Within PBE0-D3(BJ)//ωB97X-D3(BJ), gaseous ZrMe3⁻ (singlet, anion of: trimethylzirconium) is found to have a singlet–triplet electronic energy gap (ET − ES) of 0.24 eV.
gaseous RhCp(CO) (name: carbonyl(cyclopentadienyl)rhodium) was studied in r2SCAN-D4//ωB97X-D3(BJ) (remark: a ground state's spin is unsure), where its singlet–triplet electronic energy gap (ET − ES) equals -0.03 eV.
gaseous Ru(allyl)⁻ (singlet, anion of: (allyl)ruthenium) was studied in PBE0-D3(BJ)//ωB97X-D3(BJ) (remark: a ground state's spin is unsure; lacks the spin-orbit correction), where its singlet–triplet electronic energy gap (ET − ES) equals 0.01 eV and its Eel(S = 2) − Eel(S = 0) equals 0.35 eV.
Within B2GP-PLYP-D3(BJ)//ωB97X-D3(BJ), gaseous ScH2⁺ (singlet, cation of: scandium dihydride) (remark: a ground state's spin is unsure) is found to have a singlet–triplet electronic energy gap (ET − ES) of 0.01 eV.
gaseous MnMe(CO)3 (name: tricarbonyl(methyl)manganese) was studied in r2SCAN-D4//ωB97X-D3(BJ) (remark: a ground state's spin is unsure), where its singlet–triplet electronic energy gap (ET − ES) equals 0.32 eV and its Eel(S = 2) − Eel(S = 0) equals 0.73 eV.
gaseous IrMeF⁺ (singlet, rearranged, cation of: fluoro(methyl)iridium) was studied in ωB97M-V//ωB97X-D3(BJ), where its singlet–triplet electronic energy gap (ET − ES) equals 0.52 eV.
Within r2SCAN-D4//ωB97X-D3(BJ), gaseous MoCp(allyl)(CO) (name: (allyl)(carbonyl)(cyclopentadienyl)molybdenum) (remark: a ground state's spin is unsure) is found to have a singlet–triplet electronic energy gap (ET − ES) of 0.11 eV.
Within r2SCAN-D4//ωB97X-D3(BJ), gaseous Pt(MeCp)⁺ (singlet, cation of: (methylcyclopentadienyl)platinum) is found to have a singlet–triplet electronic energy gap (ET − ES) of 0.26 eV.